Calculated properties

| Formula | Space group | Method | Result |
|---|---|---|---|
| Ac2ZrP2N6 | R-3m, rhombohedral | DFT (r2SCAN) | Ac 6d PDOS per atom integrated over occupied states 1.2; occupied Ac 6d band center relative to the valence band maximum -3.15 eV; Ac 5f PDOS per atom integrated over occupied states 0.4; occupied Ac 5f band center relative to the valence band maximum -2.82 eV; Zr 4d PDOS per atom integrated over occupied states 2.0; occupied Zr 4d band center relative to the valence band maximum -4.30 eV |
| Sb3As | R-3m, rhombohedral | r²SCAN+rVV10 | Sb 5s PDOS per atom integrated over occupied states 1.8; centre of gravity of the occupied Sb 5s states with respect to the Fermi energy -9.20 eV; Sb 5p PDOS per atom integrated over occupied states 3.1; centre of gravity of the occupied Sb 5p states with respect to the Fermi energy -3.44 eV; As 4s PDOS per atom integrated over occupied states 1.8; centre of gravity of the occupied As 4s states with respect to the Fermi energy -10.85 eV |
| C7H4N4S | P21/c, monoclinic | r²SCAN+rVV10 | S 3p PDOS per atom integrated over occupied states 3.7; occupied S 3p band center relative to the valence band maximum -3.31 eV |
| BaIn2Sn3 | P6/mmm, hexagonal | DFT (r2SCAN) | Sn 5s PDOS per atom integrated over occupied states 1.6; centre of gravity of the occupied Sn 5s states with respect to the Fermi energy -6.64 eV; Sn 5p PDOS per atom integrated over occupied states 2.6; centre of gravity of the occupied Sn 5p states with respect to the Fermi energy -2.94 eV |
| TiCoGa2 | Cmcm, orthorhombic | DFT (r2SCAN) | Ga 4p PDOS per atom integrated over occupied states 2.4; centre of gravity of the occupied Ga 4p states with respect to the Fermi energy -3.62 eV |
| Ta4GeC2 | Cmcm, orthorhombic | DFT (r2SCAN) | Ta 5d PDOS per atom integrated over occupied states 3.9; centre of gravity of the occupied Ta 5d states with respect to the Fermi energy -3.76 eV; Ge 4s PDOS per atom integrated over occupied states 1.3; centre of gravity of the occupied Ge 4s states with respect to the Fermi energy -10.44 eV; Ge 4p PDOS per atom integrated over occupied states 3.0; centre of gravity of the occupied Ge 4p states with respect to the Fermi energy -4.45 eV |
| CuNiP2O7 | P-1, triclinic | r²SCAN+U | Cu 3d PDOS per atom integrated over occupied states 9.2; occupied Cu 3d band center relative to the valence band maximum -3.20 eV; Ni 3d PDOS per atom integrated over occupied states 8.2; occupied Ni 3d band center relative to the valence band maximum -2.16 eV; P 3p PDOS per atom integrated over occupied states 1.1; occupied P 3p band center relative to the valence band maximum -5.67 eV |
| V2S3 | P-1 | DFT (r2SCAN) | V 3d PDOS per atom integrated over occupied states 3.7; centre of gravity of the occupied V 3d states with respect to the Fermi energy -2.17 eV; S 3p PDOS per atom integrated over occupied states 4.6; centre of gravity of the occupied S 3p states with respect to the Fermi energy -3.64 eV |
| RbCuFe(PO4)2 | P21/c, monoclinic | r²SCAN+U | Rb 4p PDOS per atom integrated over occupied states 6.0; occupied Rb 4p band center relative to the valence band maximum -8.48 eV; Cu 3d PDOS per atom integrated over occupied states 9.2; occupied Cu 3d band center relative to the valence band maximum -3.09 eV; Fe 3d PDOS per atom integrated over occupied states 5.6; occupied Fe 3d band center relative to the valence band maximum -5.78 eV |
| Mg8PdAg2 | C2/m | DFT (r2SCAN) | Pd 4d PDOS per atom integrated over occupied states 9.7; centre of gravity of the occupied Pd 4d states with respect to the Fermi energy -3.26 eV; Ag 4d PDOS per atom integrated over occupied states 9.9; centre of gravity of the occupied Ag 4d states with respect to the Fermi energy -5.45 eV |
| Ti8NiRh3 | P4/mmm, tetragonal | DFT (r2SCAN) | Ti 3d PDOS per atom integrated over occupied states 2.9; centre of gravity of the occupied Ti 3d states with respect to the Fermi energy -1.65 eV; Ni 3d PDOS per atom integrated over occupied states 8.8; centre of gravity of the occupied Ni 3d states with respect to the Fermi energy -2.50 eV; Rh 4d PDOS per atom integrated over occupied states 8.3; centre of gravity of the occupied Rh 4d states with respect to the Fermi energy -3.45 eV |
| Tl2SeCl2F4 | I4/mmm, tetragonal | DFT (r2SCAN) | Tl 6s PDOS per atom integrated over occupied states 2.0; occupied Tl 6s band center relative to the valence band maximum -2.97 eV; Tl 6p PDOS per atom integrated over occupied states 0.4; occupied Tl 6p band center relative to the valence band maximum -3.06 eV; Se 4p PDOS per atom integrated over occupied states 1.9; occupied Se 4p band center relative to the valence band maximum -6.17 eV |
| Ba6Ni7F26 | Immm, orthorhombic | r²SCAN+U | Ba 5p PDOS per atom integrated over occupied states 5.9; occupied Ba 5p band center relative to the valence band maximum -9.92 eV; Ni 3d PDOS per atom integrated over occupied states 8.1; occupied Ni 3d band center relative to the valence band maximum -1.81 eV; F 2p PDOS per atom integrated over occupied states 5.8; occupied F 2p band center relative to the valence band maximum -2.91 eV |
| stannic sulfate | P21/c, monoclinic | DFT (r2SCAN) | O 2p PDOS per atom integrated over occupied states 4.9; occupied O 2p band center relative to the valence band maximum -2.85 eV |
| CsK2CoH6 | R-3, rhombohedral | DFT (r2SCAN) | Cs 5p PDOS per atom integrated over occupied states 5.9; occupied Cs 5p band center relative to the valence band maximum -9.38 eV; K 3p PDOS per atom integrated over occupied states 6.0; occupied K 3p band center relative to the valence band maximum -14.24 eV; Co 3d PDOS per atom integrated over occupied states 7.9; occupied Co 3d band center relative to the valence band maximum -0.58 eV |
| Rb2SnSeS2 | C2/m, monoclinic | r²SCAN+rVV10 | Rb 4p PDOS per atom integrated over occupied states 6.0; occupied Rb 4p band center relative to the valence band maximum -10.03 eV; Sn 5s PDOS per atom integrated over occupied states 1.2; occupied Sn 5s band center relative to the valence band maximum -7.81 eV; Sn 5p PDOS per atom integrated over occupied states 2.0; Se 4p PDOS per atom integrated over occupied states 4.9 |
| Li2Mn3SbO8 | P-1 | r²SCAN+U | Mn 3d PDOS per atom integrated over occupied states 4.9; occupied Mn 3d band center relative to the valence band maximum -4.09 eV; Sb 5s PDOS per atom integrated over occupied states 0.7; occupied Sb 5s band center relative to the valence band maximum -8.95 eV; Sb 5p PDOS per atom integrated over occupied states 1.1; occupied Sb 5p band center relative to the valence band maximum -5.88 eV |
| C14H10F2N2 | P21/c, monoclinic | r²SCAN+rVV10 | F 2p PDOS per atom integrated over occupied states 5.2; occupied F 2p band center relative to the valence band maximum -6.54 eV |
| Ni2CrS4 | Imma, orthorhombic | DFT (r2SCAN) | Ni 3d PDOS per atom integrated over occupied states 8.5; centre of gravity of the occupied Ni 3d states with respect to the Fermi energy -2.55 eV; Cr 3d PDOS per atom integrated over occupied states 4.8; centre of gravity of the occupied Cr 3d states with respect to the Fermi energy -2.54 eV; S 3p PDOS per atom integrated over occupied states 4.6; centre of gravity of the occupied S 3p states with respect to the Fermi energy -3.89 eV |
| Sc8C3OSe4 | R-3m, rhombohedral | DFT (r2SCAN) | Se 4p PDOS per atom integrated over occupied states 4.7; centre of gravity of the occupied Se 4p states with respect to the Fermi energy -4.38 eV |
| AgCuPtO4 | Imma | r²SCAN+U | Ag 4d PDOS per atom integrated over occupied states 9.7; centre of gravity of the occupied Ag 4d states with respect to the Fermi energy -2.44 eV; Cu 3d PDOS per atom integrated over occupied states 9.2; centre of gravity of the occupied Cu 3d states with respect to the Fermi energy -3.83 eV; Pt 5d PDOS per atom integrated over occupied states 7.5; centre of gravity of the occupied Pt 5d states with respect to the Fermi energy -4.18 eV |
| ScZr14Ti | Amm2, orthorhombic | DFT (r2SCAN) | Sc 3d PDOS per atom integrated over occupied states 1.7; centre of gravity of the occupied Sc 3d states with respect to the Fermi energy -1.21 eV; Zr 4d PDOS per atom integrated over occupied states 3.1; centre of gravity of the occupied Zr 4d states with respect to the Fermi energy -1.38 eV; Ti 3d PDOS per atom integrated over occupied states 2.8; centre of gravity of the occupied Ti 3d states with respect to the Fermi energy -1.11 eV |
| ScTi4Zn5 | P4/mmm | DFT (r2SCAN) | Sc 3d PDOS per atom integrated over occupied states 2.2; centre of gravity of the occupied Sc 3d states with respect to the Fermi energy -1.65 eV; Ti 3d PDOS per atom integrated over occupied states 3.2; centre of gravity of the occupied Ti 3d states with respect to the Fermi energy -1.57 eV; Zn 3d PDOS per atom integrated over occupied states 9.9; centre of gravity of the occupied Zn 3d states with respect to the Fermi energy -7.40 eV |
| Ag3RuCl2F6 | C2/m, monoclinic | DFT (r2SCAN) | F 2p PDOS per atom integrated over occupied states 5.5; occupied F 2p band center relative to the valence band maximum -4.87 eV |
| ScMgPdIn | F-43m, cubic | DFT (r2SCAN) | In 5p PDOS per atom integrated over occupied states 3.0; centre of gravity of the occupied In 5p states with respect to the Fermi energy -2.50 eV |
| LaPtZnAl2 | P4/nmm, tetragonal | DFT (r2SCAN) | La 5d PDOS per atom integrated over occupied states 2.3; centre of gravity of the occupied La 5d states with respect to the Fermi energy -2.27 eV; La 4f PDOS per atom integrated over occupied states 0.2; centre of gravity of the occupied La 4f states with respect to the Fermi energy -1.72 eV; Pt 5d PDOS per atom integrated over occupied states 9.0; centre of gravity of the occupied Pt 5d states with respect to the Fermi energy -3.75 eV |
| BiO2 | C2/c | DFT (r2SCAN) | Bi 6s PDOS per atom integrated over occupied states 1.4; occupied Bi 6s band center relative to the valence band maximum -8.27 eV; Bi 6p PDOS per atom integrated over occupied states 1.2; occupied Bi 6p band center relative to the valence band maximum -3.50 eV; O 2p PDOS per atom integrated over occupied states 5.0; occupied O 2p band center relative to the valence band maximum -2.00 eV |
| LaRhAl | Pnma, orthorhombic | DFT (r2SCAN) | Al 3p PDOS per atom integrated over occupied states 1.9; centre of gravity of the occupied Al 3p states with respect to the Fermi energy -2.41 eV |
| La3IrTe2 | Fddd, orthorhombic | r²SCAN+rVV10 | La 5d PDOS per atom integrated over occupied states 2.1; centre of gravity of the occupied La 5d states with respect to the Fermi energy -2.76 eV; La 4f PDOS per atom integrated over occupied states 0.2; centre of gravity of the occupied La 4f states with respect to the Fermi energy -2.39 eV; Ir 5d PDOS per atom integrated over occupied states 8.0; centre of gravity of the occupied Ir 5d states with respect to the Fermi energy -2.69 eV |
| K3GaTe3 | P21/c, monoclinic | r²SCAN+rVV10 | K 3p PDOS per atom integrated over occupied states 6.0; occupied K 3p band center relative to the valence band maximum -13.73 eV; Ga 4s PDOS per atom integrated over occupied states 1.1; occupied Ga 4s band center relative to the valence band maximum -6.43 eV; Ga 4p PDOS per atom integrated over occupied states 2.0; Te 5s PDOS per atom integrated over occupied states 1.7 |
| NbVMo | I4mm, tetragonal | DFT (r2SCAN) | Nb 4d PDOS per atom integrated over occupied states 4.3; centre of gravity of the occupied Nb 4d states with respect to the Fermi energy -1.97 eV; V 3d PDOS per atom integrated over occupied states 3.9; centre of gravity of the occupied V 3d states with respect to the Fermi energy -1.42 eV; Mo 4d PDOS per atom integrated over occupied states 5.3; centre of gravity of the occupied Mo 4d states with respect to the Fermi energy -2.05 eV |
| AgMgF4 | P21/c | DFT (r2SCAN) | Ag 4d PDOS per atom integrated over occupied states 9.3; occupied Ag 4d band center relative to the valence band maximum -2.23 eV; F 2p PDOS per atom integrated over occupied states 5.7; occupied F 2p band center relative to the valence band maximum -3.00 eV |